| Formula | Case | Functional | Remark | Core-level Cu 2p3/2 binding energy (from the Fermi level, calibrated to one measured line) [eV] | Core-level Cu 2p3/2 binding-energy shift (relative to the substrate's own line) [eV] |
|---|---|---|---|---|---|
| bare Cu(111) | surface Cu atom (bonded to 9 Cu, and to N of the adsorbate; 0.2 Å above the adsorbate-free surface's top heavy atom; one of 2 alike) beside the adsorbed product of the step SiH3(NiPr2) → SiH3* + NiPr2*, coverage 1.14 per nm² | RPBE ΔSCF on r²SCAN+rVV10 geometries | its lab check passed, but had no case like this; the product may have lower forms | 932.47 | -0.34 |